Calculated properties

According to ωB97M(2) with measured sublimation enthalpies and rev-vdW-DF2's formation energy of the solid, the reaction 2 Ni(tmeda)Cl2(g) + 10 Al(CH3)2Cl(g) → Ni2Al3(s) + 7 Al(CH3)Cl2(g) + 2 tmeda(g) + 13 CH3(g) (tmeda: tetramethylethylenediamine) (remark: the same calculation in ωB97M-V missed its lab check) has a reaction enthalpy at 298 K of 19.07 eV.

At the r²SCAN level, an O atom (bonded to 1 In and 2 Ga; to 1 In, 2 Ga and 1 Zn without the defect; 2.62 Å from the defect) at an O vacancy (charge +2; the missing O was bonded to 2 In and 1 Ga; nearest metals In at 2.4 Å, Ga at 2.6 Å, Ga at 2.8 Å, In at 3.0 Å and Ga at 3.2 Å) in amorphous indium gallium zinc oxide with an atomic ratio of In:Ga:Zn = 1:2:1 (remark: not checked against measurements; a learned potential made the glass; without the cell's charged background, about 0.2 eV higher per unit of positive charge; with the core hole its sign may differ) shows an initial-state O 1s binding-energy shift (relative to its element's mean in the defect-free film) of -0.07 eV and an initial-state O 1s binding-energy shift (relative to the same atom without the defect) of -0.14 eV.

At the PBE0-D3(BJ) level, gaseous HfCl4(C2H4) shows a shortest Hf-Cl distance (centre to ligand) of 2.305 Å, a longest Hf-Cl distance (centre to ligand) of 2.323 Å, a Hf-C distance (centre to ligand) of 3.095 Å, an intrinsic atomic orbital charge on the central Hf of 1.22 e and a Bader charge on the central Hf of 2.43 e.

At the LDA level, polar o-phase (Pca21) HfO<sub>2</sub> containing uncompensated O vacancies at a site concentration of 1.56% ((001) film at -2% biaxial strain, Hf32O63 cell, uniform polarization reversal with the polar and spacer layers swapping roles) (remark: not checked against measurements) shows a switching barrier of 77.6 meV per formula unit, an energy of the reversed state relative to the start, with the dopants left in place of 5.3 meV per formula unit and a spontaneous polarization (half the charge switched along c) of 62.7 μC/cm².

At the ωB97M-V with measured sublimation enthalpies level, the reaction Ru(acac)2(CO)2(g) + 2 O3(g) → Ru(s) + 12 CO(g) + 7 H2(g) (acac: acetylacetonate) (remark: this method missed its lab check) shows a reaction enthalpy at 298 K of -5.85 eV.

At the DD-PBE0 on HSE06 geometries level, Ni at the Ga position (Ni<sub>Ga</sub>) in monoclinic gallium(III) oxide (charge -1, spin 1, on the Ga site with 6 O at a mean 2.00 Å, about Cs symmetry, nucleus: Ga with 6 O at 1.90 to 2.12 Å, 3.02 Å from the atom with the most spin, mean of 2 alike) (remark: the isotropic part lacks core polarization) shows an isotropic ⁶⁹Ga hyperfine coupling a of -6.18 MHz and an axial ⁶⁹Ga hyperfine coupling b (A∥ = a + 2b) of 0.52 MHz.

According to r²SCAN, an In atom (neighbours O at 2.14, 2.19, 2.21, 2.25 and 2.34 Å; nearest metal Ga at 3.04 Å; 2.11 Å from the defect) at an O vacancy (charge +1; the missing O was bonded to 1 In and 2 Ga; nearest metals Ga at 1.7 Å, In at 2.1 Å, Ga at 2.4 Å, Ga at 2.7 Å and Ga at 3.5 Å) in amorphous In-Ga oxide (In:Ga = 3:1) (remark: not checked against measurements; a learned potential made the glass; this method's Ga and In couplings were 30 to 70% too small in two measured radicals; the isotropic part lacks core polarization; this form is never the stable one in HSE06) has an isotropic ¹¹⁵In hyperfine coupling of 1213 MHz, a principal ¹¹⁵In hyperfine value (smallest in size) of 1168 MHz, a principal ¹¹⁵In hyperfine value (middle in size) of 1170 MHz and a principal ¹¹⁵In hyperfine value (largest in size) of 1302 MHz.

According to transition-state theory on rev-vdW-DF2//r2SCAN+rVV10, the etch step (*Ge)(*Si)SiF2 + HF(g) + H2O(g) → (*Si)SiF3 + *GeH + H2O(g) (HF breaking the Si-Ge back bond, with H2O as the proton's relay; once the site has reacted with 1 HF) on Si<sub>0.5</sub>Ge<sub>0.5</sub>(100)-(2×1) slab with every dimer atom bonded to a single H (initial bond lengths of one Si at the site: Si–F 1.60 and 1.60 Å, Si–Si 2.35 Å, Si–Ge 2.38 Å, 1.22 nm² surface cell) (remark: r2SCAN+rVV10 missed its lab check on barriers; a lower path may exist; one random arrangement of the alloy) has a log10 of the rate constant of crossing the barrier in s⁻¹ (from the adsorbed state, 25 °C) of -6.0, a log10 of the rate constant of crossing the barrier in s⁻¹ (from the adsorbed state, 250 °C) of 1.3 and a log10 of the rate constant of crossing the barrier in s⁻¹ (from the adsorbed state, 600 °C) of 5.1.

According to r2SCAN+rVV10//rev-vdW-DF2, the reaction of adsorbed Si<sub>2</sub>H<sub>6</sub> with adsorbed Cl to form adsorbed SiH<sub>3</sub>SiH<sub>2</sub> and adsorbed HCl on the Si-terminated (112) surface of MoSi<sub>2</sub> in the tetragonal structure (remark: the same calculation in rev-vdW-DF2 missed its lab check) has an activation barrier from the separately adsorbed reactants of 1.50 eV.

According to HSE06 on r2SCAN geometries, B on Ga's site at the perfect basal screw dislocation in gallium nitride (P6<sub>3</sub>mc) (Burgers vector 1/3⟨11-20⟩, line along ⟨11-20⟩, core structure: shuffle set, in the middle of a six-membered ring, one defect per 12.7 Å of line) (remark: the same calculation in r2SCAN missed its lab check in Si) has a binding energy to the dislocation (positive if they attract, charge 0) of 1.43 eV.

According to PBE0-D3(BJ)//ωB97X-D3(BJ), the reactant complex of the gas-phase reaction MoCp2 + HOSiH2OSiH2OH → MoH(OSiH2OSiH2OH)Cp2 (triplet; second reactant: a molecular model of a pair of neighbouring silanols; surface modeled: silica) (remark: not checked against measurements) has an enthalpy at 298 K relative to the separated reactants of -50.6 kJ/mol.

According to r²SCAN, an O atom (neighbours Ga at 1.90 Å (which has 6 O), Zn at 2.02 Å (4 O), In at 2.12 Å (5 O), In at 2.29 Å (6 O)) in amorphous In-Ga-Zn oxide (In:Ga:Zn = 2:1:1) (defect-free, quenched sample 3) (remark: not checked against measurements; a learned potential made the glass) has an initial-state O 1s binding-energy shift (relative to its element's mean in the defect-free film) of 0.05 eV.